1. BaMn₂PSb (I4mm), spins ferromagnetic: DFT (r2SCAN) (remark: doubtful: it includes the strain energy of another functional's geometry) enthalpy of formation -0.55 eV atom⁻¹